First-principles data

[AM05] Cs2GeBrCl4I (I4mm) (remark: doubtful: it includes the strain energy of another functional's geometry): formation energy = -1.45 eV per atom
[HSE06 hybrid DFT] InVTiC (P63mc) (remark: doubtful: it includes the strain energy of another functional's geometry): formation energy = -0.63 eV per atom
[rVV10] TiGe2 (P6222) (remark: doubtful: it includes the strain energy of another functional's geometry): formation energy = -0.28 eV per atom
[SevenNet-l3i5+D3(BJ) (machine-learned potential)] InSbS3 (C2/m): formation energy = -0.47 eV per atom
[r2SCAN meta-GGA] ordered Mo0.5W0.5Pt2Si3 (Pm): formation energy = -0.60 eV per atom
[r²SCAN+D3(BJ)-ATM] Zn5Cu4Ag (P4/mmm): formation energy = -0.09 eV per atom
[WC] Hf2FeLiO6 (R3) (remark: doubtful: it includes the strain energy of another functional's geometry): formation energy = -2.64 eV per atom
[HSE06 hybrid DFT] cubic V2ZrO7 (Pa-3) (remark: doubtful: it includes the strain energy of another functional's geometry): formation energy = -2.85 eV per atom